At the HSE06 ΔSCF on r²SCAN+rVV10 geometries level, a surface Hf atom (bonded to 6 O, and to N of the adsorbate; 1.0 Å below the adsorbate-free surface's top heavy atom; one of 2 alike) beside intact adsorbed Hf(NMe2)4 on hydroxylated monoclinic HfO<sub>2</sub> (001) facet with 7.6 μ-OH groups per nm² (adsorbed at a surface density of 0.95 × 10¹⁴ per cm²) (remark: its lab check passed, but had no case like this; its calibration, in a metal, may not carry over; at best metastable, as a reacted form is lower; less sure for a transition metal in a compound) shows a core-level Hf 4f7/2 binding energy (from the vacuum level of the adsorbate-free surface, calibrated to one measured line) of 21.26 eV.